Calculated properties

Q: What does HSE06//r2SCAN+rVV10 give for diamond(100)-(2×1):H (one H on each dimer atom) with 2.0 HCl/nm² adsorbed (1.01 nm² cell) (remark: a rebuilt layer, which a real surface needn't reach; r2SCAN+rVV10 missed its lab check on level shifts)?
A: The highest occupied energy level in the top half of the slab with respect to vacuum is -5.61 eV and the lowest empty level of the top half of the slab, measured from vacuum is -0.94 eV.

Q: What does r2SCAN+rVV10 give for initially bare hexagonal La2O3(0001), after replacing 3.3 O per nm² by 2 F each (1.20 nm² cell) (remark: a rebuilt layer, which a real surface needn't reach)?
A: The highest occupied energy level in the top half of the slab with respect to vacuum is -5.42 eV and the lowest empty level of the top half of the slab, measured from vacuum is -1.76 eV.

Task: estimate the HSE06//r2SCAN+rVV10 result for Si0.5Ge0.5(100) p(2×2) buckled-dimer surface with 1.6 O atoms nm⁻² adsorbed on the initially clean surface (1.23 nm² cell) (remark: a rebuilt layer, which a real surface needn't reach; one random arrangement of the alloy; r2SCAN+rVV10 missed its lab check on level shifts).
Answer: highest occupied energy level in the top half of the slab with respect to vacuum -5.53 eV and lowest empty level of the top half of the slab, measured from vacuum -4.44 eV

Task: estimate the HSE06//r2SCAN+rVV10 result for initially bare amorphous Al2O3, after replacing 5.4 O per nm² by 2 F each (1.11 nm² cell) (remark: a rebuilt layer, which a real surface needn't reach; one patch of a glass that a learned potential made; the slab may be too thin).
Answer: highest occupied energy level in the top half of the slab with respect to vacuum -9.93 eV and lowest empty level of the top half of the slab, measured from vacuum -3.42 eV

Task: estimate the HSE06//r2SCAN+rVV10 result for initially unpassivated 4H-SiC(11-20) with 3.7 nm⁻² adsorbed F (1.07 nm² cell) (remark: r2SCAN+rVV10 missed its lab check on level shifts).
Answer: highest occupied energy level in the top half of the slab with respect to vacuum -6.87 eV and lowest empty level of the top half of the slab, measured from vacuum -5.16 eV

Task: estimate the HSE06//r2SCAN+rVV10 result for initially bare Si(111), with adatoms and rest atoms (2×2), after adsorbing 11.7 Cl per nm² (1.53 nm² cell) (remark: a rebuilt layer, which a real surface needn't reach; r2SCAN+rVV10 missed its lab check on level shifts).
Answer: highest occupied energy level in the top half of the slab with respect to vacuum -6.50 eV and lowest empty level of the top half of the slab, measured from vacuum -4.86 eV

Q: What does r2SCAN+rVV10 give for hydroxylated MgO(111), with 13.1 bridging OH per nm², after replacing 3.3 OH per nm² by F (0.92 nm² cell)?
A: The highest occupied energy level in the top half of the slab with respect to vacuum is -4.70 eV and the lowest empty level of the top half of the slab, measured from vacuum is -0.53 eV.